Simulation summary

- Ga3Al2B3P8 [P222], neutral O interstitial, 32-atom cell, from the pure elements: HSE06 hybrid DFT (remark: doubtful: it includes the strain energy of another functional's geometry) defect formation energy -1.95 eV
- Bi₃SbSe₃Te₃ [Cm], neutral fluorine at an interstitial site, 30-atom cell, from the pure elements: HSE06+D3(BJ) (remark: doubtful: it includes the strain energy of another functional's geometry) defect formation energy -1.86 eV
- intermetallic W₄Cr₅ [I4/mmm], neutral oxygen at an interstitial site, 27-atom cell, Cr-rich: TM (remark: doubtful: it includes the strain energy of another functional's geometry) defect formation energy 1.51 eV
- Ni3Al8 [C2/m], neutral Al vacancy (site 4 of 4), 33-atom cell, Al-rich: DFT-LDA (remark: doubtful: it includes the strain energy of another functional's geometry) defect formation energy 0.30 eV
- Ba4PtO6 [R-3c], neutral Ba interstitial, 44-atom cell, from the pure elements: HSE06 hybrid DFT defect formation energy 3.08 eV
- ordered HfSe₁.₅Te₀.₅ [P3m1], neutral hafnium vacancy (site 3 of 4), 36-atom cell, from the pure elements: rMS-RPBEl (remark: doubtful: it includes the strain energy of another functional's geometry) defect formation energy 4.10 eV
- Na3InCl6 [P-31c], neutral Na vacancy (site 2 of 2), 40-atom cell, from the pure elements: HSE06 hybrid DFT (remark: doubtful: it includes the strain energy of another functional's geometry) defect formation energy 5.85 eV
- ordered WS₀.₅Se₁.₅ [Imm2], neutral native tungsten interstitial, 24-atom cell, from the pure elements: r2SCAN meta-GGA (remark: doubtful: it includes the strain energy of another functional's geometry) defect formation energy 4.76 eV
- intermetallic Ir₃Ni₇ [C2/m], neutral hydrogen at an interstitial site, 30-atom cell, Ir-rich: HSE06 hybrid DFT (remark: doubtful: it includes the strain energy of another functional's geometry) defect formation energy 0.10 eV
- Nb₂WSi₃C₆ [P3m1], neutral carbon vacancy (site 5 of 6), 48-atom cell, from the pure elements: r2SCAN+SOC (remark: doubtful: it includes the strain energy of another functional's geometry) defect formation energy 1.02 eV
- SrTiVO₅ (strontium titanium vanadium oxide) [C2/c], neutral oxygen vacancy (site 3 of 3), 32-atom cell, from the pure elements: DFT (PBEsol) defect formation energy 5.36 eV
- Rb2Cd5As4 [Cmcm], neutral Cd vacancy (site 1 of 3), 44-atom cell, from the pure elements: HSE06 hybrid DFT defect formation energy 2.07 eV